Calculated properties

1. Ca2MgCoRh (C2/c): HISS (remark: doubtful: the cell and its end members may not have kept one structure) ΔE_mix vs. Immm Ca₂MgRh₂ and Immm Ca₂MgCo₂ -77.68 meV atom⁻¹